Formula & Case & Method & Remark & Result \\
\hline
amorphous In-Ga-Zn-O (In:Ga:Zn = 1:1:4) & In atom (bonded to 6 O; to 5 O without the defect; 2.63 Å from the defect) at an O vacancy holding two H (charge +2; as one H on metal and a hydroxyl; the missing O was bonded to 2 Ga and 1 Zn; nearest metals Ga at 1.8 Å, Zn at 1.9 Å, Ga at 2.0 Å, Ga at 3.2 Å and Ga at 3.4 Å) & LAK on r2SCAN geometries & such values missed their lab check, which had only other elements; a learned potential made the glass; the sign means little, as η is near 1 & ¹¹⁵In nuclear quadrupole coupling constant (C_Q) -160 MHz \\
polar orthorhombic HfO$_2$ (space group Pca2_1) with 3.12% of the cations replaced by Al and 3.12% by Nb & σ = 0, Hf$_{30}$AlNbO$_{64}$ SQS (one configuration), homogeneous P reversal through P4_2/nmc & r2SCAN+rVV10 & the tetragonal structure is distorted & volume per cation site (TS) 33.24 Å³; computed energy gap (at the transition state) 3.77 eV \\
gas-phase reaction LaCp3(NMe3) → LaCp3 + NMe3 & - & a collision-limit estimate on PBE0-D3(BJ) & not checked against measurements & log10 of an upper bound on the high-pressure rate constant in s⁻¹ at 200 °C 10.9; log10 of an upper bound on the high-pressure rate constant in s⁻¹ at 300 °C 12.3 \\
TiN (100), bare & bis(ethylbenzene)molybdenum adsorbed on a full inhibitor layer of acetylacetone (enol) (bound by Hacac → C5H7O2* + ½ H2; 3.4 per nm²), less one molecule per cell,, 1.78 nm² slab cell, gas phase at 10 Pa & transition-state theory on rev-vdW-DF2//r2SCAN+rVV10 & not checked against measurements; its electronic state is in doubt; with estimated vibrations & log10 of the equilibrium fractional coverage of the molecular (non-dissociated) precursor state at 250 °C, ignoring its reactions -9.4 \\
Ge(100)-2×1 saturated with one OH and one H per dimer (OH groups aligned on one side of the row) & band of the Ge-H stretch of GeH bonded to three Ge (one mode per cell) at the reacting site before the step O-H* + Hf(NMe2)4 → O-Hf(NMe2)3* + HNMe2, 1.3 nm² supercell & r2SCAN+rVV10 & not checked against measurements; this method's intensities are noisy on Si and Ge, and weak ones by twofold or more & surface-normal component of the infrared intensity per cell 22 km/mol \\
gaseous SiMe(CF3) & name: methyl(trifluoromethyl)silicon & CCSD(T)//ωB97X-D3(BJ) & not checked against measurements & vertical IP 9.51 eV; adiabatic IE 9.00 eV; vertical first electron affinity 1.18 eV; vertical detachment energy of the anion 1.49 eV \\
CuAu-type InGaAs$_2$ & indium-on-arsenic antisite, spin-polarized, total moment 1 μB at charge state +1 and 0 μB at charge state 0 & HSE & such energies were too low in their lab check & E$_{em}$^vert (e⁻ capture, initial q = +1) 0.20 eV; vertical photoionization energy for electron emission from charge state 0 0.63 eV; vertical excitation energy from the VBM to the defect level, initial charge state +1 0.43 eV \\
gas-phase reaction Si(OMe)3(OtBu) → Si(OMe)2(OtBu) + OMe & - & CCSD(T)//PBE0-D3(BJ) & not checked against measurements & bond dissociation enthalpy (BDE) at 298 K 526.6 kJ/mol \\